Calculated properties

- monoclinic HfO2 (space group P21/c), Lu on Hf's site next to W on Hf's site, charge 0, spin 1/2, about C1 symmetry, nucleus: O with 1 W at 2.12 Å and 3 Hf at 2.17 to 2.27 Å, 2.12 Å from the atom with the most spin: DD-PBE0 on HSE06 geometries ¹⁷O isotropic hyperfine coupling constant -0.39 MHz, anisotropic part b of the ¹⁷O hyperfine interaction (A∥ = a_iso + 2b) -4.95 MHz, oxygen-17 quadrupole coupling constant (QCC) -2.39 MHz, Voronoi spin population of the atom 0.038 electrons
- sapphire (Al2O3), lanthanum-on-aluminum substitution neighboring the hydrogen interstitial, charge 0, spin 1/2, about C1 symmetry, nucleus: O with 4 Al at 1.85 to 1.98 Å and 1 H at 2.08 Å, 2.08 Å from the atom with the most spin: DD-PBE0 on HSE06 geometries (remark: this charge is never the stable one) ¹⁷O isotropic hyperfine coupling constant -35.8 MHz, anisotropic part b of the ¹⁷O hyperfine interaction (A∥ = a_iso + 2b) -8.33 MHz, oxygen-17 quadrupole coupling constant (QCC) 2.25 MHz, Voronoi spin population of the atom 0.045 electrons
- HfO4Zr (space group Pc, #7), strontium-on-hafnium substitution, polar orthorhombic phase, Hf and Zr in alternate (001) planes, charge -1, spin 1/2, about C1 symmetry, nucleus: O with 1 O at 2.08 Å, 2 Zr at 2.19 to 2.35 Å and 2 Hf at 2.20 to 2.25 Å, 2.08 Å from the atom with the most spin: HSE06 (remark: this charge is never the stable one) ¹⁷O isotropic hyperfine coupling constant -75.3 MHz, anisotropic part b of the ¹⁷O hyperfine interaction (A∥ = a_iso + 2b) -58.7 MHz, oxygen-17 quadrupole coupling constant (QCC) -5.44 MHz, η 0.30, Voronoi spin population of the atom 0.355 electrons, s contribution to the site's PAW-sphere spin magnetisation 0.011 electrons
- monoclinic O2Zr (space group P2_1/c, #14), tantalum-on-zirconium substitution neighboring the hydrogen interstitial, charge -1, spin 1/2, about C1 symmetry, nucleus: O with 2 Zr at 2.02 to 2.11 Å, 1 Ta at 2.09 Å and 1 H at 2.15 Å, 2.09 Å from the atom with the most spin: DD-PBE0 on HSE06 geometries ¹⁷O isotropic hyperfine coupling constant 3.04 MHz, anisotropic part b of the ¹⁷O hyperfine interaction (A∥ = a_iso + 2b) -3.24 MHz, oxygen-17 quadrupole coupling constant (QCC) -1.96 MHz, Voronoi spin population of the atom 0.035 electrons
- β-Ga2O3 (space group C2/m, #12), aluminum-on-gallium substitution neighboring a beryllium-on-gallium substitution, charge 0, spin 1/2, on the Ga site with 4 O at a mean 1.84 Å and the Ga site with 6 O at a mean 2.00 Å, about C1 symmetry, nucleus: O with 1 Be at 2.01 Å and 2 Ga at 2.08 Å, with the most spin: DD-PBE0 on HSE06 geometries ¹⁷O isotropic hyperfine coupling constant -52.6 MHz, anisotropic part b of the ¹⁷O hyperfine interaction (A∥ = a_iso + 2b) -134 MHz, oxygen-17 quadrupole coupling constant (QCC) -14.4 MHz, Voronoi spin population of the atom 0.925 electrons